Simulation summary

Calculations on Ga_As near the Al2O3/In0.5Ga0.5As(110) interface (5.1 Å into the In0.5Ga0.5As from interface 1, the upper (110) face of In0.5Ga0.5As against Al2O3, site bonded to 2 Ga + 2 In) with HSE06 hybrid DFT (remark: one site in one model; shallow levels aren't counted) yield a stable charge with the Fermi level at the VBM of In0.5Ga0.5As of 0.00 e and a stable charge with the Fermi level at the CBM of In0.5Ga0.5As of -1 e.